First-principles data

* beta-MoB (space group Cmcm), partner: GaN(10-10): r2SCAN+rVV10 interfacial adhesion work with GaN(10−10) computed using r2SCAN+rVV10 2.09 J m⁻², wetting ratio W$_{ad}$/2γ with GaN(10−10) (r²SCAN+rVV10) 0.33, interface energy γ$_{int}$ on GaN(10−10) from r²SCAN+rVV10 3.15 J m⁻²
* Ca4Au3Pb (space group P4/mmm), partner: GaN(10-10): r2SCAN+rVV10 interfacial adhesion work with GaN(10−10) computed using r2SCAN+rVV10 2.21 J m⁻²
* NbMo$_2$BC (space group Cmcm), partner: GaN(10-10), face: (0 1 0): r2SCAN+rVV10 interfacial adhesion work with GaN(10−10) computed using r2SCAN+rVV10 3.05 J m⁻², wetting ratio W$_{ad}$/2γ with GaN(10−10) (r²SCAN+rVV10) 0.41, interface energy γ$_{int}$ on GaN(10−10) from r²SCAN+rVV10 2.76 J m⁻²